Computed values

Formula  Symmetry  Case  Functional  Remark  Result
Ag2PtF6  P-3m1  -  RPBE  doubtful: it includes the strain energy of another functional's geometry  formation energy per atom -1.21 eV/atom
YbGeP2  P3m1  -  PW91  doubtful: the cell's symmetry or starting geometry may have kept it from a lower structure  mean density of states in a window of roughly ±0.2 eV centred on EF 1.170 states/eV per atom; mean Fermi velocity ⟨vF⟩ 1.268 10⁵ m/s
CuSnO2  -  sheet, +1.5% biaxial strain in its plane  DFT (PBEsol)  doubtful  mean density of states in a window of roughly ±0.2 eV centred on EF 0.328 states/eV per atom
TlSbO2  P4mm  -2.25% biaxial strain in the (001) plane  MACE-MPA-0+D3(BJ) (machine-learned potential)  doubtful: it relaxed to a cell whose proportions differ from the given one's by over 8%  V/N 20.0 Å^3/atom
Y3Si2F  P-4m2  -  DFT (PBE)  -  mean density of states in a window of roughly ±0.2 eV centred on EF 0.756 states/eV per atom
Pb4GeSn3  P2  +1% uniaxial strain along [001]  PBEsol+SOC  -  mean density of states in a window of roughly ±0.2 eV centred on EF 0.145 states/eV per atom
In2Ga2P3As  R3m  +1.5% biaxial strain in the (0001) plane  GFN1-xTB (tight binding)  -  strain energy per atom 4.139 meV atom⁻¹; average of the two in-plane principal stresses (tension taken as positive) 1.785 GPa
Zn2GaAl3O8  Cm  +1.5% biaxial strain in the (001) plane, other dimensions held  DFT (PBE)  -  average nearest-neighbor distance 1.940 angstrom; shortest center-to-vertex distance in the Al coordination polyhedron 1.769 angstrom; d_max from Al to its first coordination shell 2.064 angstrom